Simulation summary

tetragonal MgNiN (P4/mmm) by PBEsol => formation energy -0.46 eV/atom
monoclinic Ag2Te2S (C2/m), uniaxially strained by +3% along [010], zero transverse strain by PET-OMat-S (machine-learned potential) => energy relative to the unstrained cell 4.366 meV/atom, uniaxial stress, positive in tension 1.623 GPa
triclinic SnTeS4 (P-1), (100)-plane biaxial strain: +1% by r2SCAN+D3(BJ) => longest distance from Te to its first shell of neighbours 2.853 Å, strain normal to the (100) plane -0.657 %
rhombohedral RuPt2AgCu4 (R-3m) by BEEF-vdW => magnetic moment 0.26 μB/atom
rhombohedral V2Mn3CoPb2 (R3m) by PBEsol => formation energy 0.33 eV/atom
tetragonal NiZnC4N4 (P42/mcm), pressure: 3 GPa by SCAN+rVV10 => theoretical band gap 3.28 eV
rhombohedral Pd3Ni3Ag2AuSn6 (R3), (10-10)-plane biaxial strain: +2% by r2SCAN => volume 18.4 Å³/atom
CdGa2S2Se2 (P1) by HSE06 => bulk modulus 39 GPa